Simulation summary

An N atom (bonded to 2 C and Hf) of intact adsorbed HfCp(NMe2)3 on bare monoclinic HfO2(001) (coverage 0.95 per nm²) was studied in HSE06 ΔSCF on r2SCAN+rVV10 geometries (remark: not checked against measurements; the surface is metastable, as it has a lower form; partly dissociated, with a bond stretched by over 18%; a bond of the surface opens), where its N 1s core-level shift (CLS) vs. N bonded to 2 C and Hf in gas-phase CpHf(NMe2)3, averaged over 3 such atoms equals -0.28 eV.